Simulation summary

When the reaction Ta(CH3)2(NH)Cl* → Ta(CH3)2Cl* + NH* on N-terminated ε-TaN(10-11) is calculated with rev-vdW-DF2 (remark: this method puts whole depositions too far uphill), the reaction energy relative to isolated adsorbed species, without coadsorbate interactions is 0.20 eV.
We ran HSE06 + one-dimensional multiphonon theory on a nearest-neighbor Hf_In–Oᵢ pair in monoclinic InGaZnO₄ (P2/m) (cation-ordered model, 6-fold O-coordinated In site, mean neighbour distance 2.19 Å, spin moment 1 μB at charge 0 and 0 μB at charge -1) (remark: one charge is never the lowest (negative U); from an extrapolated curve; other routes probably dominate; such values missed their lab check badly, and real capture can be far faster) and found that its hole-capture cross section of the -1 charge state at room temperature, direct multiphonon process is 2.2e-17 cm², its hole-capture cross section of the -1 charge state at 150 K, direct multiphonon process is 9.4e-18 cm², its hole-capture cross section of the -1 charge state at 450 K, direct multiphonon process is 5.7e-17 cm², its Cp (300 K, direct multiphonon capture, defect charge q = -1 before capture) is 1.8e-10 cm³/s and its activation energy of the hole capture cross section near 300 K for charge state -1 is 0.05 eV.
We ran TASK on interstitial H near the interface of amorphous HfO2 on monolayer WS2 (0.4 Å into the monolayer WS2 from interface 1, bonded to 1 O at charge +1, bonded to 1 Hf at charge -1) (remark: one site in one model; shallow levels aren't counted) and found that its stable charge state across the band gap of monolayer WS₂ is 1 e.
When a manganese adatom on titanium (0001) is calculated with transition-state theory on RPBE with PBEsol's prefactor (remark: the same calculation in r2SCAN+rVV10 missed its lab check on barriers; functionals disagree on its spin; only a scale, as the barrier is under 3 kT), the adatom hop rate per path along the easy diffusion direction at 25 °C is 2.5e+12 s⁻¹, the adatom hop rate per path along the easy diffusion direction at 100 °C is 2.8e+12 s⁻¹, the adatom hop rate per path along the easy diffusion direction at 250 °C is 3.4e+12 s⁻¹ and the adatom hop rate per path along the easy diffusion direction at 400 °C is 3.7e+12 s⁻¹.
We ran r2SCAN+rVV10 on the etch step (*Si)(*SiH)2Si(OH) + H2O(g) + NH3(g) → (*SiH)2Si(OH)2 + *SiH + NH3(g) (H2O breaking the Si-Si back bond, with NH3 as the proton's relay) on Si(110), with one H on each top Si atom (1.25 nm² cell) and found that its ΔE_ZPE (coadsorption of both molecules, before reaction) is 0.17 eV and its change in zero-point energy from isolated reactants to isolated products is -0.01 eV.
We ran DD-PBE0 on HSE06 geometries on a nearest-neighbor Hf_In–Zn_In pair in bixbyite In₂O₃ (Ia3̄) (charge +1, spin 1/2, on the In site with 6 O at a mean 2.19 Å and the In site with 6 O at a mean 2.19 Å, about C1 symmetry, nucleus: In with 6 O at 2.16 to 2.24 Å, 2.24 Å from the atom with the most spin) (remark: a lower, rearranged state exists) and found that its NQCC of ¹¹⁵In is 156 MHz and its Voronoi atomic spin population ρ is -0.004 electrons.
When H interstitial in amorphous In-Ga-Mg-O (In:Ga:Mg = 1:1:1) (mean over samples) is calculated with r2SCAN + transition-state theory (remark: a learned potential made the glass; the activation energy is too high, to judge by measurements on In-Ga-Zn oxides), the log10 of the defect diffusion coefficient in cm²/s for charge state +1 at 100 °C is -19.4, the log10 of the defect diffusion coefficient in cm²/s for charge state +1 at 200 °C is -15.5, the log10 of the defect diffusion coefficient in cm²/s for charge state +1 at 300 °C is -13.1 and the log10 of the defect diffusion coefficient in cm²/s for charge state +1 at 400 °C is -11.3.
When an In atom (with a share of the trapped electrons; neighbours O at 2.13, 2.24, 2.32 and 2.38 Å; nearest metal In at 2.84 Å; 3.28 Å from the defect) at interstitial H (charge -1; as a hydroxyl; nearest metals In at 2.7 Å, Zn at 2.7 Å, Ga at 2.8 Å, Zn at 2.8 Å and Zn at 3.3 Å) in a-InGaZnO (In:Ga:Zn = 5:1:6) is calculated with r2SCAN ΔSCF (remark: not checked against measurements; a learned potential made the glass; it may ionize in a larger cell; metals trap two of the electrons, and in HSE06 such forms are almost never as stable as charge +1; without the cell's charged background, about 0.2 eV higher per unit of positive charge), the In 3d core-level binding energy shift relative to the In average in the defect-free film is -0.48 eV.